Computed values

[r²SCAN+rVV10] α-cristobalite SiO2(101) with 4.9 single silanols per nm², band of the antisymmetric Hf-Cl stretch of Cl bonded to Hf (one mode per cell) at the reacting site after the step Zr-O-H* + HfCl4 → Zr-O-HfCl3* + HCl (earlier: ZrCl4 binds at O-H and loses Cl as HCl, then H2O replaces the grafted group's Cl with OH, releasing HCl (three times)), 1.6 nm² cell (remark: not checked against measurements; the product may have lower forms; less sure, as it couples to atoms that were held): infrared intensity (per cell, field normal to the surface) = 0.3 km/mol
[r²SCAN+rVV10] a bilayer of ZrSSe (Se-Zr-S from the bottom) on SnS2 in AbC BcA stacking, sites lettered from the bottom, anions in capitals, strained to a common lattice (remark: not checked against measurements): energy relative to AbC AbC stacking = 13.27 meV per unit cell, interlayer spacing between the facing atomic planes = 3.148 Å, electrostatic potential step (vacuum above minus below) = 102.3 mV, interlayer shear mode of rigid layers = 15.0 cm-1, interlayer breathing mode of rigid layers = 33.2 cm-1, electron transfer from the lower layer to the upper = -1.95 ×10¹² cm⁻²
[r²SCAN] AlP:C (F-43m, N_C = 7.6×10²⁰ cm⁻³, 3.12% of P sites), periodic array of neutral dopants, at the undoped r2SCAN lattice, no spin-orbit coupling (remark: not checked against measurements): calculated band gap of the undoped host = 1.933 eV
[rev-vdW-DF2] B-precovered Ru(0001) (23.9 B per nm²) with adsorbed RuCl₂(CO)₃, 1.59 nm² cell (remark: this method missed its lab check on clean surfaces; an adsorbed state may be short-lived; it may split as it lands; the search may have missed a lower arrangement of the layer; the clean surface's cell may differ in width): change in adsorption energy from the clean surface (positive if weaker) = 2.04 eV
[HSE] β-Ga₂O₃, Al–Li complex (Al_Ga–Li_Ga), charge +1, spin 3/2, on the Ga site with 4 O at a mean 1.84 Å and the Ga site with 6 O at a mean 2.00 Å, about C1 symmetry, nucleus: Al with 6 O at 1.87 to 2.02 Å, part of the defect, 1.94 Å from the atom with the most spin (remark: the ground state is unsure): net spin on the atom (in its Voronoi cell) = -0.007 electrons, net s spin on the atom (in its PAW sphere) = -0.003 electrons, net p spin on the atom (in its PAW sphere) = -0.005 electrons, net d spin on the atom (in its PAW sphere) = -0.001 electrons
[HSE] 4H-SiC, As–Mg complex (As_Si–Mg_Si), 4H polytype, charge +1, spin 1, on the hexagonal site of Si and the quasi-cubic site of Si, about Cs symmetry, nucleus: Si with 4 C at 1.85 to 1.88 Å, 1.85 Å from the atom with the most spin, mean of 2 alike (remark: the isotropic part lacks core polarization): isotropic ²⁹Si hyperfine coupling a = 14.4 MHz, axial ²⁹Si hyperfine coupling b (A∥ = a + 2b) = -0.40 MHz
[harmonic transition-state theory on RPBE//rev-vdW-DF2] the reaction SiH2Cl* → SiHCl* + H* on Sc/Si-terminated ScSi(010) (axes c < a < b) (remark: the barrier may be far too high, as the top wasn't joined to the reactant; no saddle, as the path falls straight to the products): log10 of the forward rate constant in s⁻¹ (200 °C) = 6.3, log10 of the forward rate constant in s⁻¹ (300 °C) = 7.4, log10 of the forward rate constant in s⁻¹ (400 °C) = 8.1
[optB88-vdW on rev-vdW-DF2 geometries] bare Ni(111) surface, ordered monolayer of the carboxylic acid C11H5F17O2 (R-COOH → RCOO* + ½ H2, R = 1H,1H,2H,2H-perfluorodecyl), 3.21 molecules per nm², 1 per cell (remark: not checked against measurements; noisy by about 0.05 eV): work function of the uncoated surface = 5.38 eV
[harmonic transition-state theory on RPBE//rev-vdW-DF2] the reaction Mo(acac)3* → Mo(acac)2* + acac* on Mo(110) precovered with 11.4 Si per nm², 1.75 nm² cell, acac: acetylacetonate (remark: the barrier may be far too high, as the path may not begin at the reactant's lowest pose; the path may rise further; only an estimate, as no saddle converged; may be too fast, as any rise to the separated fragments isn't counted): log10 of the reaction probability per collision from the gas (300 °C) = -25.4
[rev-vdW-DF2] bilayer van der Waals heterostructure of MgCl₂ on GaS in the antiparallel AbbA CbA configuration, sites lettered from the bottom, anions in capitals, strained to a common lattice (remark: not checked against measurements): energy relative to AbbA BaC stacking = -0.55 meV per unit cell, interlayer spacing between the facing atomic planes = 3.125 Å, electrostatic potential step (vacuum above minus below) = 114.9 mV, interlayer shear mode of rigid layers = 18.3 cm-1, interlayer breathing mode of rigid layers = 36.7 cm-1
[HSE] alpha-Al₂O₃ (R3̄c), Ru dopant on an Al site (Ru_Al), charge +2, spin 3/2, about C3 symmetry, nucleus: Ru with 6 O at 1.89 to 1.96 Å, part of the defect and with the most spin (remark: transition-metal guests' couplings missed their lab check; the orbital term is left out, and may be large): isotropic ¹⁰¹Ru hyperfine coupling a = 69.6 MHz, axial ¹⁰¹Ru hyperfine coupling b (A∥ = a + 2b) = -0.25 MHz
[rev-vdW-DF2] adlayer of CH on the Al-terminated (110) surface of D0₂₃-type ZrAl₃, 1.47 nm² cell (remark: not checked against measurements; lies above a mixture of thinner and denser layers in rev-vdW-DF2): mean formation energy per adsorbate (2.0 per nm², against CH4(g) and H2(g)) = 1.32 eV
[r²SCAN] diamond-cubic Ge (Fd-3m), Bi on Ge's site next to interstitial H, at the measured lattice, charge 0, C3v symmetry, local vibrational mode: the 2nd highest of 2, a bend or wag of H across its bond to Ge, 2-fold degenerate (remark: the cell may be too small): share of the mode's kinetic energy (on the defect's H) = 0.99
[transition-state theory on rev-vdW-DF2//r²SCAN+rVV10] hydroxylated m-ZrO₂(1̄11) slab carrying 4.5 bridging OH groups per square nanometre, reaction O-Ti(NMe2)3* + H2O → O-Ti(NMe2)2(OH)* + HNMe2 (co-reactant's ligand exchange; following O-H* + Ti(NMe2)4 → O-Ti(NMe2)3* + HNMe2; the grafted Ti is bonded to two O of the surface), 1.33 nm² cell (remark: r2SCAN+rVV10 missed its lab check on barriers; a higher saddle may lie on the way; a lower path may exist; the barrier may be largely the molecule's release from another site): log10 of the rate constant of crossing the barrier in s⁻¹ (from the adsorbed state, 400 °C) = 3.0
[GGA-PBEsol] anatase-type TiO₂ containing 2 interstitial H and 1 Ti-site Zn for every 16 formula units, lowest arrangement found, stress-free, space group P1 (remark: not checked against measurements): lowest zone-center optical phonon (50-atom cell, no LO-TO splitting) = 69 cm-1, highest zone-center optical phonon (50-atom cell, no LO-TO splitting) = 3329 cm-1
[RPBE] Zn_6 cluster on the clean RuAl(110) surface, unreacted with the surface (remark: the same calculation in r2SCAN+rVV10 missed its lab check; a larger cell may hold a lower, longer shape): energy of the heaped or upright form less the flat-lying form = 1.56 eV
[LAK on r²SCAN geometries] In-Ga-Zn oxide (amorphous, 2:1:3 metal atomic ratio), O atom (bonded to 2 Ga and 1 Zn; 3.10 Å from the defect) at interstitial H (charge +1; as a hydroxyl; nearest metals Zn at 2.4 Å, Zn at 2.5 Å, Zn at 2.6 Å, Ga at 2.9 Å and Zn at 3.2 Å) (remark: such values missed their lab check; a learned potential made the glass; includes a lasting rearrangement of the glass): quadrupole coupling C_Q of ¹⁷O = 4.23 MHz
[r²SCAN] a-InGaO (In:Ga = 1:2), O atom (bonded to 2 In and 1 Ga at 1.84 to 2.16 Å), defect-free, quenched sample 4 (remark: such values missed their lab check; a learned potential made the glass): quadrupole coupling C_Q of ¹⁷O = 6.12 MHz, field-gradient asymmetry η = 0.51
[DD-r²SCAN] hexagonal BN, Mg dopant on a B site (Mg_B), net spin 2 μB at charge +1 and 1 μB at charge 0 (remark: it has rearranged away from the named sites): mass-weighted displacement ΔQ between the charge states (+1/0) = 1.31 amu^½ Å, largest displacement of an atom between the charge states (+1/0) = 0.13 Å
[r²SCAN on HSE06 geometries] diamond (C), Os on a lattice site (Os_C), charge -1, spin 1/2, about C3v symmetry, nucleus: C with 4 C at 1.51 to 1.55 Å, 3.82 Å from the atom with the most spin, mean of 3 alike (remark: in a test radical the isotropic part was over 25% off the all-electron value): isotropic ¹³C hyperfine coupling a = 48.4 MHz, axial ¹³C hyperfine coupling b (A∥ = a + 2b) = 2.08 MHz
[ωB97X-D3(BJ)] ligand-exchange pathway from GaF₃ + Al(C₂H₅)₃ to Ga(C₂H₅)F₂ + Al(C₂H₅)₂F in the gas phase: reaction entropy at 298 K and 1 bar = 21.6 J/(mol K)
[GGA-PBEsol] β-Si₃N₄(0001) functionalized with NH₂ at 6.0/nm² and NH at 6.0/nm², band of the N-H stretch of weakly hydrogen-bonded NH2 bonded to Hf and Si (the lower in wavenumber of 2 such; one mode per cell) at the reacting site after the step N-H* + HfI4 → N-HfI3* + HI, 1.5 nm² cell (remark: not checked against measurements; the product may have lower forms; rough, from few k-points): infrared intensity (per cell, summed over both in-plane directions) = 81 km/mol
[HSE06 on r²SCAN geometries] a-InZnO (In:Zn = 1:1), Zn atom (bonded to 4 O; 3.74 Å from the defect) at an O vacancy holding two H (charge 0; as two H on metals; the missing O was bonded to 3 In and 1 Zn; nearest metals Zn at 1.9 Å, In at 2.1 Å, In at 2.2 Å, In at 2.8 Å and In at 3.0 Å) (remark: such values missed their lab check; a learned potential made the glass): quadrupole coupling C_Q of ⁶⁷Zn = 28.1 MHz
[r²SCAN on HSE06 geometries] zircon-type HfSiO₄, Sn dopant on a Hf site (Sn_Hf), charge +1, spin 1/2, about C1 symmetry, nucleus: Si with 4 O at 1.60 to 1.66 Å, 1.66 Å from the atom with the most spin: net spin on the atom (in its Voronoi cell) = -0.008 electrons